Computed values

When TiCl3(NCO)⁺ → NCO⁺ + TiCl3 (gas phase) is calculated with ωB97M-V//ωB97X-D3(BJ) (remark: not checked against measurements), the dissociation energy at 0 K is 4.49 eV.
We ran CCSD(T)//ωB97X-D3(BJ) on the gas-phase dissociative ionization e⁻ + SeCl(NEtMe) → Se(NEtMe)⁺ + Cl + 2 e⁻ (remark: not checked against measurements) and found that its thermochemical threshold energy at 0 K is 10.02 eV.
We ran RPBE on rescaled r2SCAN geometries on an unsupported 0.69-nm-thick nanosheet with (110) faces, made of AlPt [P213, #198] (12-atomic-layer slab with two Al-terminated surfaces, each cleaved 0.65 Å above the underlying mixed Al–Pt layer) (remark: not checked against measurements) and found that its excess energy over the bulk crystal (0 K) is 0.418 eV/atom and its excess energy per nominal surface area (0 K) is 1.55 J/m².
When Zn_Si in diamond cubic elemental silicon [Fd-3m, #227] (charge 0, spin 1, about C3v symmetry, nucleus: Si with 3 Si at 2.33 to 2.35 Å and 1 Zn at 2.45 Å, 2.45 Å from the atom with the most spin, mean of 3 alike) is calculated with DD-PBE0 on HSE06 geometries (remark: the ground state is unsure; sensitive to the k-mesh; the isotropic part lacks core polarization), the isotropic ²⁹Si hyperfine coupling a is -31.5 MHz and the axial ²⁹Si hyperfine coupling b (A∥ = a + 2b) is -12.7 MHz.
We ran ωB97M-V with measured sublimation enthalpies on the reaction Mo(PhEt)2(g) + 22 CH3CH(CH3)OH(g) → Mo(s) + 22 CH3C(CH3)O(g) + 16 CH4(g) (PhEt: ethylbenzene) (remark: this method missed its lab check) and found that its reaction enthalpy at 298 K is -2.16 eV.
When the gas-phase dissociation GaBr3(C2H4) → GaBr3 + C2H4 is calculated with PBE0-D3(BJ)//ωB97X-D3(BJ) (remark: not checked against measurements), the bond dissociation energy at 0 K is 0.43 eV.
When an O atom (bonded to 3 Ga; 3.17 Å from the defect) at an O vacancy holding one H (charge -1; as H on metal; the missing O was bonded to 2 Ga and 1 Zn; nearest metals Ga at 1.7 Å, Ga at 1.9 Å, Zn at 2.4 Å, Ga at 2.6 Å and Ga at 3.7 Å) in amorphous mixed oxide of indium, gallium and zinc in the atomic proportions 2:1:1 is calculated with r2SCAN (remark: such values missed their lab check; a learned potential made the glass; the structure isn't a minimum in HSE06; metals trap two of the electrons, and in HSE06 such forms are almost never as stable as charge +1), the quadrupole coupling C_Q of ¹⁷O is 5.78 MHz and the field-gradient asymmetry η is 0.48.
We ran scalar-relativistic r2SCAN on a neutral He atom interacting with a neutral Tc atom in vacuum (lowest-energy state found, with respect to the isolated atoms) (remark: not checked against measurements) and found that its interaction energy (0.07 Å apart) is 10161.3 eV, its interaction energy (0.1 Å apart) is 5925.3 eV, its interaction energy (0.125 Å apart) is 4096.7 eV, its interaction energy (0.15 Å apart) is 2967.5 eV, its interaction energy (0.2 Å apart) is 1733.2 eV and its interaction energy (0.25 Å apart) is 1125.7 eV.
When a Ga atom (bonded to 5 O; 3.99 Å from the defect) at an O vacancy holding two H (charge 0; as two H on metals; the missing O was bonded to 1 Ga and 2 Zn; nearest metals Zn at 1.8 Å, Zn at 1.9 Å, Ga at 2.4 Å, Zn at 3.3 Å and Ga at 3.3 Å) in amorphous In-Ga-Zn oxide (In:Ga:Zn = 1:1:4) is calculated with LAK on r2SCAN geometries (remark: such values missed their lab check; a learned potential made the glass), the quadrupole coupling C_Q of ⁷¹Ga is -11.8 MHz.
We ran one-shot HSE06 on r2SCAN+rVV10 orbitals and geometries on a freestanding (011)-oriented Hf0.5Zr0.5O2 thin film 8 cation layers thick, cut from the ferroelectric orthorhombic Pca2_1 phase (polar axis along c, alternating Hf and Zr planes, 1 NH3 adsorbed per 37 Å² surface cell on each side) (remark: not checked against measurements; includes the effect of the field from its faces' net charge; it may have no barrier to the lower form; only metastable) and found that its excess energy per surface area (mean of both faces, relative to the crystal and free NH3 at 0 K) is 1.138 J/m² and its energy relative to the bulk monoclinic (P21/c) phase and free NH3 at 0 K is 399.0 meV per cation.
We ran HSE06-D3(BJ)//r2SCAN+rVV10 on the reaction toluidine → toluidine* (which only swaps a proton with the surface; toluidine = p-toluidine) on amorphous HfO2 with 6.7 OH per nm² (1.19 nm² cell) (remark: not checked against measurements; one patch of a glass that a learned potential made; other bonds change too; the step only swaps a proton, and leaves the molecule whole) and found that its reaction energy (from the separated reactants to the adsorbed products) is -1.70 eV.
We ran PBEsol on Al2SrSi2 [P-3m1, #164] (structure optimized with r2SCAN) and found that its product ρλ of resistivity and mean free path (constant mean free path, along a) is 50.9 ×10⁻¹⁶ Ω m², its product ρλ of resistivity and mean free path (constant mean free path, along c) is 123 ×10⁻¹⁶ Ω m² and its product ρλ of resistivity and mean free path (constant mean free path, from the conductivity's mean over directions) is 63.2 ×10⁻¹⁶ Ω m².
When a Ga atom (bonded to 4 O at 1.79 to 1.94 Å; 5.2 Å into the amorphous InGaZn4O7 from the interface) in a stack of a-HfO2/a-InGaZn4O7 stack is calculated with HSE06 ΔSCF (remark: atoms' shifts narrowly missed their lab check; one small model of the interface), the core-level Ga 2p binding-energy shift (relative to the mean line inside the amorphous InGaZn4O7) is 0.18 eV.
When Ir_Mo in 2H-molybdenum(IV) sulfide is calculated with r2SCAN+rVV10 (remark: the spin is unsure), the unpaired electrons (charge +1) is 0.0, the unpaired electrons (charge 0) is 1, the unpaired electrons (charge -1) is 0.0 and the local moment on the Ir atom (charge 0, in its PAW sphere) is 0.17 μB.
We ran r2SCAN molecular dynamics on one impact of a neutral 15 eV He atom on clean W(100) surface (0° off-normal, 0 K slab, initial line of flight 1.19 Å from W in the top layer and 1.11 Å from W at z = 1.5 Å, depth z positive into the slab from the outermost host atom) (remark: one trajectory, not a mean) and found that its kinetic energy of the projectile (at 0.5 fs) is 14.96 eV, its kinetic energy of the projectile (at 2.9 fs) is 14.86 eV, its kinetic energy of the projectile (at 5.3 fs) is 14.62 eV, its kinetic energy of the projectile (at 7.8 fs) is 13.89 eV, its kinetic energy of the projectile (at 10.4 fs) is 10.46 eV and its kinetic energy of the projectile (at 13.5 fs) is 9.64 eV.
We ran HSE06 on F_i–O_N in wurtzite gallium(III) nitride (charge +1, spin 1/2, about C1 symmetry, nucleus: Ga with 4 N at 1.95 to 1.96 Å, 2.7 Å from the atom with the most spin) (remark: this charge is never the stable one) and found that its net spin on the atom (in its Voronoi cell) is -0.001 electrons, its net s spin on the atom (in its PAW sphere) is -0.002 electrons, its net p spin on the atom (in its PAW sphere) is -0.004 electrons and its net d spin on the atom (in its PAW sphere) is 0.002 electrons.